Calculated properties

Ta2Ge (Pnma, orthorhombic) by DFT-LDA => mean density of states in a window of roughly ±0.4 eV centred on EF 0.395 states/eV per atom
W7Mo (R-3m, rhombohedral), Nb incorporated on the Mo sublattice (Nb_Mo), 1 in 4 by AM05 => mean density of states in a window of roughly ±0.4 eV centred on EF 0.518 states/eV per atom
Lu12AsPS8 (Amm2) by SOGGA => mean density of states in a window of roughly ±0.4 eV centred on EF 0.516 states/eV per atom
Cr16CoNi (C2/m, monoclinic) by BEEF-vdW => mean density of states in a window of roughly ±0.4 eV centred on EF 1.131 states/eV per atom, spin polarization ratio near the Fermi energy 2.04 %, max. atomic spin moment ms 1.322 μ_B
δ-Pd2Al3 (P-3m1, trigonal), Ge incorporated on the Al sublattice (Ge_Al) (11-fold site), 1 in 27 by r2SCAN+SOC => mean density of states in a window of roughly ±0.4 eV centred on EF 0.223 states/eV per atom
Hf3ZrV4C6N2 (Pm, monoclinic) by r2SCAN meta-GGA => mean density of states in a window of roughly ±0.4 eV centred on EF 0.370 states/eV per atom, energy of mixing ΔE_mix (reference states: Hf2V2C3N and Zr2V2C3N, both in space group R-3m) 0.230 meV/atom
HfTi4NbN6 (P4/mmm, tetragonal), Mn incorporated on the Ti sublattice (Mn_Ti) (site 2 of 2), 1 in 16 by MS-PBEl => mean density of states in a window of roughly ±0.4 eV centred on EF 0.414 states/eV per atom, spin polarization ratio near the Fermi energy -0.34 %, net spin magnetic moment per cell 0.148 μ_B, max. atomic spin moment ms 0.152 μ_B
Ti4Fe3Pd (P4/mmm), neutral Fe vacancy (site 2 of 3), 32-atom cell by r2SCAN+rVV10 (remark: doubtful) => mean density of states in a window of roughly ±0.4 eV centred on EF 0.729 states/eV per atom, spin polarization ratio near the Fermi energy -7.79 %, net spin magnetic moment per cell 3.641 μ_B, max. atomic spin moment ms 2.003 μ_B
AgAl4 (I4/mmm, tetragonal), Cd incorporated on the Ag sublattice (Cd_Ag), 1 in 5 by r2SCAN meta-GGA (remark: doubtful) => mean density of states in a window of roughly ±0.4 eV centred on EF 0.330 states/eV per atom
La2Pd3InSi4 (P-4m2, tetragonal), neutral antisite Pd on the La sublattice (Pd_La), 30-atom cell by r2SCAN meta-GGA => mean density of states in a window of roughly ±0.4 eV centred on EF 0.354 states/eV per atom
Ta8Mo (I4/mmm, tetragonal), neutral interstitial H (H_i), 27-atom cell by OFR2 => mean density of states in a window of roughly ±0.4 eV centred on EF 1.132 states/eV per atom
BaNb6ZnO9 (Cm, monoclinic), close pair by r2SCAN meta-GGA => mean density of states in a window of roughly ±0.4 eV centred on EF 0.221 states/eV per atom
Ti3VC3 (Cmcm, orthorhombic), neutral Ti self-interstitial (Ti_i), 28-atom cell by rMS-RPBEl (remark: doubtful: the average over energy may be far from the value at the Fermi level itself, and can even change the other way) => mean density of states in a window of roughly ±0.4 eV centred on EF 0.437 states/eV per atom
BaAg2Sn3 (P6/mmm, hexagonal), neutral Ag vacancy (V_Ag), 36-atom cell by DFT (PBEsol) => mean density of states in a window of roughly ±0.4 eV centred on EF 0.395 states/eV per atom
alpha′-Ag3In (Pm-3m), Sr substituting for Ag, 1 in 24 by r2SCAN meta-GGA => mean density of states in a window of roughly ±0.4 eV centred on EF 0.326 states/eV per atom
Nb6MnRh (Pm-3), Ir substituting for Rh, 1 in 4 by r2SCAN meta-GGA => mean density of states in a window of roughly ±0.4 eV centred on EF 0.821 states/eV per atom